According to DFT (PBEsol), Ti7Ni6 [R-3m, #166] (-0.75% (0001) biaxial strain) has a volume of 13 Å³/atom.
At the DFT (r2SCAN) level, Zr2NiGa3 [R-3m, #166] (in the Zr2AuGa3 lattice) shows a density of states within about 0.2 eV of the Fermi level of 0.835 states/eV per atom.
According to DFT (r2SCAN), LaMnSbO6 [P312] (at 6 GPa) has a net magnetic moment of 0.3 μB/atom.
At the DFT (r2SCAN) level, Zr2Ti4GeAs2 [Amm2, #38] (3 GPa) shows a lattice constant a of 3.659 Å, a lattice constant b of 12.23 Å, a lattice constant c of 6.985 Å, a density of 6.337 g/cm³, a mean distance to the nearest neighbour of 2.632 Å and a shortest distance from Ti to its first shell of neighbours of 2.490 Å.
At the DFT (PBEsol) level, FeCuO3 [R-3, #148] shows a formation energy of -1.0 eV/atom.
According to DFT-LDA, orthorhombic ZnSiN2 [Pna21] has a calculated smallest direct gap of 3.705 eV.
According to hybrid DFT (HSE06), Ac2SeTeH2 [P-3m1, #164] (in the Ac2SeTeF2 lattice) has a calculated smallest direct gap of 2.925 eV, a shear modulus (Hill average) of 37.30 GPa, a Young's modulus (Hill average) of 89.75 GPa, an elastic constant C11 of 104.5 GPa, an elastic constant C12 of 26.67 GPa and an elastic constant C13 of 25.21 GPa.
According to OFR2, RuNi3 [Pm-3m] (remark: doubtful) has a mean Fermi velocity of 2.461 10⁵ m/s.